Crystal & System & Theory & Remark & Electron affinity [eV] \\
\hline
InSbSeTe$_{2}$ & freestanding sheet & PBE & - & 4.89 \\
CrOCl & freestanding sheet & PBE & - & 5.12 \\
InGaSSe & sheet & SCAN & - & 4.38 \\
Ga$_{3}$Se$_{2}$S & freestanding sheet & r²SCAN & - & 3.77 \\
WSeTe & freestanding sheet & LDA & doubtful & 4.09 \\
InGe$_{2}$SbS$_{5}$ & freestanding sheet & PBE & doubtful & 4.67 \\
SnPtSe$_{4}$ & freestanding sheet, +0.5% in-plane biaxial strain & HSE06@PBE & - & 4.44 \\
Zr$_{2}$Se$_{3}$Te & freestanding sheet & PBE & - & 5.35 \\